Calculated properties

## hydroxyl-terminated monoclinic HfO2(-111) with 2.3 terminal and 2.3 bridged OH per nm², band of the Mo-O stretch of O bonded to Hf and Mo (one mode per cell) at the reacting site after the step O-MoF5* + H2O → O-MoF4(OH)* + HF (earlier: MoF6 binds at O-H and loses F as HF), A_cell = 1.3 nm²
rev-vdW-DF2 results
remark: such values missed their lab check in r2SCAN+rVV10; other bonds also changed, which the equation doesn't show; the product may have lower forms
wave number (harmonic): 885 1/cm

## bixbyite Y2O3, complex formed by a substitutional Hf impurity at the Y site and an O self-interstitial, charge -2, C1 symmetry, local vibrational mode: the highest of 3, mainly a stretch of Hf-O
r2SCAN results
remark: its lab check passed, but had no case like this
wave number within the harmonic approximation: 685 1/cm
harmonic LVM frequency with the defect's ¹⁶O replaced by ¹⁸O: 675 1/cm
harmonic wavenumber ν̃ with oxygen-18 substituted for one oxygen-16 atom at a distance of 2.53 Å from the defect's oxygen: 675 1/cm